When the reaction O-H* + RuCp2 → O-Ru(C5H5)* + CpH (RuCp2 = bis(cyclopentadienyl)ruthenium) at a full inhibitor layer of trimethoxy(propyl)silane (bound by Si(nPr)(OMe)3 + H* → SiC5H13O2* + CH4O; 2.8 per nm²), less one molecule per cell, on amorphous SiO₂ with 4.1×10¹⁴ OH/cm² (in-plane cell area 1.45 nm², pressure of the gas 10 Pa) is calculated with transition-state theory on ωB97M-V//r²SCAN+rVV10 (remark: not checked against measurements; one patch of a glass that a learned potential made; the slab has a lower form; with estimated vibrations), the log10 of the net rate per site in s⁻¹, ignoring competing reactions (150 °C) is -23.4, the log10 of the net rate per site in s⁻¹, ignoring competing reactions (250 °C) is -19.1 and the log10 of the net rate per site in s⁻¹, ignoring competing reactions (350 °C) is -16.1.